Au2InBS4 (space group I-4)
functional: DFT (PBEsol)
enthalpy of formation: -0.2 eV per atom

Hf3SSe4Te (space group P3m1)
functional: rVV10
enthalpy of formation: -1.3 eV per atom

ordered Hf1.5Zr0.5Mo3Cr (space group R3m)
functional: DFT (LDA)
remark: doubtful: it includes the strain energy of another functional's geometry
enthalpy of formation: -0.1 eV per atom

LiAgB2S4 (space group I-4)
functional: DFT (r2SCAN)
enthalpy of formation: -0.6 eV per atom